r²SCAN gives Y6MoO12 in R-3 a VB1–VB2 splitting of 0.00 eV.
r2SCAN+rVV10 gives Sr2GeSe4 in P21 a VB1–VB2 splitting of 0.11 eV.
r²SCAN predicts that Cd3TeO6 in R-3 has a VB1–VB2 splitting of 0.00 eV.
r²SCAN predicts that Cs1 H2 O2 P1 in Pnma has a VB1–VB2 splitting of 0.00 eV.
r2SCAN+rVV10 predicts that Cs3 K1 S8 W2 in P-3m1 has a VB1–VB2 splitting of 0.00 eV.
r²SCAN gives Cu1 Li1 S2 Se1 Zr1 in Cmcm a VB1–VB2 splitting of 0.22 eV.
r²SCAN gives Zr2TiNi4Sb4 in I-42m a VB1–VB2 splitting of 0.20 eV.
r²SCAN gives Cs2 Hf1 O12 W3 in C2 a VB1–VB2 splitting of 0.01 eV.
r2SCAN+rVV10 gives C6H8Br2Cl4N4Pd in C2/c a VB1–VB2 splitting of 0.00 eV.
r2SCAN+rVV10 gives Ag2 Cd1 Cl6 Ge1 in R3 a VB1–VB2 splitting of 0.23 eV.
r²SCAN predicts that Ga2 Hf1 Li2 Pt2 Zr1 in P-4m2 has a VB1–VB2 splitting of 0.02 eV.
r²SCAN predicts that Sr(NH2)2 in I41/amd has a VB1–VB2 splitting of 0.00 eV.
r²SCAN gives Pb2B2O5 in P1 a VB1–VB2 splitting of 0.13 eV.
r2SCAN+rVV10 predicts that Br6 Ga1 In1 Rb2 in Fm-3m has a VB1–VB2 splitting of 1.63 eV.
r²SCAN predicts that Al1 F6 K2 Tl1 in R-3 has a VB1–VB2 splitting of 1.18 eV.
r2SCAN+rVV10 predicts that C9H15N9OZn in Cc has a VB1–VB2 splitting of 0.00 eV.
r²SCAN gives Ba9 Ge4 O1 in I4/m a VB1–VB2 splitting of 0.06 eV.
r2SCAN+rVV10 predicts that Bi1 Cd1 Cl6 Cs1 in P312 has a VB1–VB2 splitting of 0.43 eV.
r2SCAN+rVV10 gives Bi1 K1 Li1 Tl1 in R3m a VB1–VB2 splitting of 0.66 eV.
r2SCAN+rVV10 gives CaSe in P63/mmc a VB1–VB2 splitting of 0.00 eV.
r2SCAN+rVV10 gives Cs1 Ge1 Rb1 S2 Te1 in C2/m a VB1–VB2 splitting of 0.09 eV.
r2SCAN+rVV10 gives Cs1 K1 Sb2 Zn2 in P-3m1 a VB1–VB2 splitting of 0.00 eV.
r2SCAN+rVV10 gives Br10 Cs4 Sr3 in I4/mmm a VB1–VB2 splitting of 0.00 eV.
r²SCAN predicts that Tl2CaPbO6 in R3 has a VB1–VB2 splitting of 0.00 eV.
r2SCAN+rVV10 predicts that Cs3 H6 K1 Rb2 in C2/m has a VB1–VB2 splitting of 0.04 eV.
r2SCAN+rVV10 predicts that Ag1 Cl8 Cs3 Hg2 in P-3m1 has a VB1–VB2 splitting of 0.00 eV.
r2SCAN+rVV10 predicts that C9H10N4O2 in P-1 has a VB1–VB2 splitting of 0.02 eV.
r2SCAN+rVV10 predicts that Si2TeSe3 in Cm has a VB1–VB2 splitting of 0.62 eV.
r2SCAN+rVV10 predicts that K2CuHCl6 in P21/c has a VB1–VB2 splitting of 0.00 eV.
r2SCAN+rVV10 gives Rb2 S4 Sm1 Tm1 in P2/m a VB1–VB2 splitting of 0.00 eV.
r²SCAN predicts that BaSeF6 in R-3m has a VB1–VB2 splitting of 1.99 eV.
r²SCAN predicts that BaIn2O4 in Pnma has a VB1–VB2 splitting of 0.00 eV.